Compound; Symmetry; Functional; Remark; Energy of mixing ΔE_mix (reference states: BaS and SrS, both in space group Fm-3m) [meV per atom]
cubic ordered Ba₀.₇₅Sr₀.₂₅S; #221; HSE06; doubtful: it includes the strain energy of another functional's geometry; 21.05